Computed values

MgCrF6 (#149), (11-20) facet, film thickness 7.2 Å / HSE06 (remark: doubtful: this k-mesh is coarse for a metal) / conduction band minimum below the vacuum level 8.84 eV
KCuSe (#194), (11-20) facet, film thickness 4.1 Å / r²SCAN / conduction band minimum below the vacuum level 1.58 eV